r2SCAN gives the (100) surface of RuSeS (space group P213) (ending in SeS over Ru) an outward relaxation of surface S atoms relative to the slab center of -0.08 Å and an outward relaxation of surface Se atoms relative to the slab center of 0.01 Å.
r2SCAN predicts that the (110) surface of Sc4SeS3 (space group Cmmm) (ending in half a plane of SeS over 2 Sc) has an outward relaxation of surface S atoms relative to the slab center of -0.11 Å and an outward relaxation of surface Se atoms relative to the slab center of 0.05 Å.